DFT results

Crystal  Case  Theory  Shortest bond from adsorbate F to surface Mo [Å]
F2/(2×1)-O/Mo(110) with half a monolayer of threefold-site O  coverage 0.89 per nm², reacted: split into 2 × F (on Mo), 1 F-F bond opened  RPBE  2.12